Crystal, Space group, Case, Method, Result
ordered TiGe1.5Si0.5, C222_1, compare: mixture, DFT (PBEsol), volume in PBEsol 15.06 Å³ per atom; formation energy in PBEsol -0.542 eV per atom
Ti5MoN6, C2/m, compare: mixture, DFT (PBEsol), volume in PBEsol 9.36 Å³ per atom; formation energy in PBEsol -1.672 eV per atom
Y2Ge, P-62m, compare: mixture, DFT (PBEsol), volume in PBEsol 24.68 Å³ per atom; formation energy in PBEsol -0.702 eV per atom; largest moment on an atom in PBEsol 0.13 μB
Zr6CoGa2, P-62m, compare: mixture, DFT (PBEsol), volume in PBEsol 19.14 Å³ per atom; formation energy in PBEsol -0.443 eV per atom; largest moment on an atom in PBEsol 0.00 μB